Simulation summary

monoclinic HfO₂(-111) fluorinated to 18.3 F atoms/nm², intact adsorbed AlEt3, adsorbate coverage of 0.76 per nm² / r2SCAN on r2SCAN+rVV10 geometries (remark: the surface is metastable, as it has a lower form; partly dissociated, with a bond stretched by over 18%; a bond of the surface opens) / vacuum level with the adsorbate relative to that of the adsorbate-free surface: -0.72 eV
clean (0001) surface of β-Si₃N₄, reacted dicobalt hexacarbonyl tert-butylacetylene (split into C12H9Co2O6 (on N and Si) and H (on N)), adsorbate coverage of 0.67 per nm² / r2SCAN on r2SCAN+rVV10 geometries (remark: the surface is metastable, as it has a lower form; other products may be lower) / vacuum level with the adsorbate relative to that of the adsorbate-free surface: -0.07 eV
bare AlN(10-10), intact adsorbed octafluorocyclobutane, coverage 1.08 per nm² / r2SCAN on r2SCAN+rVV10 geometries / vacuum level with the adsorbate relative to that of the adsorbate-free surface: -0.45 eV
bare non-crystalline Al₂O₃, reacted ZnEt2 (split into C2H5Zn (on O) and C2H5 (on Al)), adsorbate coverage of 0.90 per nm² / r2SCAN on r2SCAN+rVV10 geometries (remark: one small patch, and a learned potential made the glass; other products may be lower) / vacuum level with the adsorbate relative to that of the adsorbate-free surface: -0.41 eV
hydroxylated monoclinic ZrO₂(-111) surface (4.5 bridging OH/nm²), intact adsorbed GaMe3, adsorbate coverage of 0.75 per nm² / r2SCAN on r2SCAN+rVV10 geometries (remark: a bond of the surface opens) / vacuum level with the adsorbate relative to that of the adsorbate-free surface: 0.47 eV
bare Ge(100), with buckled dimers (p(2×2)), adsorbed product of the step ZrCl4 → ZrCl3* + Cl*, coverage 0.78 per nm² / r2SCAN on r2SCAN+rVV10 geometries (remark: the product may have lower forms) / vacuum level with the adsorbate relative to that of the adsorbate-free surface: 0.74 eV
amorphous SiO₂ with 4.1 F atoms/nm², intact adsorbed NMe3, adsorbate coverage of 0.69 per nm² / r2SCAN on r2SCAN+rVV10 geometries (remark: one small patch, and a learned potential made the glass; the surface is metastable, as it has a lower form) / vacuum level with the adsorbate relative to that of the adsorbate-free surface: -1.16 eV